Computed values

Task: estimate the r²SCAN result for the (010) surface of MgCd3S2Te2 (Cm) (6.5 Å film).
Answer: conduction band minimum below the vacuum level 3.58 eV

Q: What does LDA give for a neutral Te antisite on the W site (Te<sub>W</sub>) in tungsten titanium molybdenum telluride (W<sub>2</sub>TiMoTe<sub>8</sub>) (P1) (calculated in a cell of 24 atoms)?
A: The electronic DOS in a window of about ±0.4 eV centered on the Fermi energy is 0.630 states/eV per atom.

Task: estimate the r2SCAN+SOC result for the (010) surface plane of rubidium copper tantalum selenide (Rb<sub>2</sub>CuTaSe<sub>4</sub>) (Fddd) (6.9 Å thick) (remark: doubtful: it includes the strain energy of another functional's geometry).
Answer: surface energy σ 0.21 J/m2

Task: estimate the SCAN+rVV10 result for a neutral Si vacancy defect (v<sub>Si</sub>) (site 4 of 6) in ordered Sn<sub>0.3</sub>Ge<sub>0.1</sub>Si<sub>0.6</sub> (Cm) (calculated in a cell of 30 atoms).
Answer: theoretical HOMO-LUMO gap 0.000 eV

Q: What does MACE-MPA-0 (machine-learned potential) give for barium terbium niobium oxide (Ba<sub>2</sub>TbNbO<sub>6</sub>) (I4/m)?
A: The formation energy is -3.20 eV/atom.

Q: What does MACE-MPA-0 (machine-learned potential) give for a neutral Cd antisite on the Te site (Cd<sub>Te</sub>) (site 6 of 6) in ordered Cd<sub>0.5</sub>Hg<sub>0.5</sub>Te (P3m1) (36-atom simulation cell, with respect to the elemental phases)?
A: The formation energy is 1.70 eV.

Task: estimate the PBEsol+DMFT result for Ta4VS8 (Cm).
Answer: largest local d moment surviving at long times in the paramagnet 2.478 μB and max. d-shell μ<sub>inst</sub> 2.764 μB

Task: estimate the vdW-DF3-opt2 result for a neutral Ga antisite on the Mo site (Ga<sub>Mo</sub>) in Mo-Ni-Ga compound MoNi<sub>9</sub>Ga<sub>2</sub> (P4/mmm) (48-atom simulation cell, with respect to the elemental phases) (remark: doubtful: it includes the strain energy of another functional's geometry).
Answer: formation energy -0.95 eV

Q: What does optB88-vdW give for a (001)-oriented slab of Zr-Ti-Nb compound ZrTi<sub>3</sub>Nb<sub>3</sub> (~15 Å thick, indexed on the ordered crystal's axes)?
A: The WF is 3.55 eV.

Task: estimate the LDA result for the Mg-Sc-In compound MgSc<sub>2</sub>In (P4/mmm).
Answer: electronic DOS in a window of about ±0.4 eV centered on the Fermi energy 0.918 states/eV per atom

Task: estimate the r²SCAN result for Al at the Sn position (Al<sub>Sn</sub>) in Mg-La-Sn compound MgLaSn (P6<sub>3</sub>/mmc) (1-in-12 replacement).
Answer: ΔE<sub>sub</sub> 1.26 eV

Q: What does HSE give for the (11-20) surface plane of platinum nickel silicide (Pt<sub>2</sub>NiSi<sub>4</sub>) (R-3m) (5.7 Å thick) (remark: doubtful: it includes the strain energy of another functional's geometry)?
A: The surface energy σ is 1.41 J/m2.